Within DFT (r2SCAN), 6R-calcium disilicide (R-3m) (face: (0 0 1)) is found to have a surface energy of the most stable (001) termination of 1.08 J/m² and a (001) work function for the energetically most favorable termination of 4.64 eV. CaAl2Si2 (P-3m1) (face: (0 0 1)) was studied in DFT (r2SCAN), where its surface energy of the most stable (001) termination equals 0.90 J/m² and its (001) work function for the energetically most favorable termination equals 4.36 eV.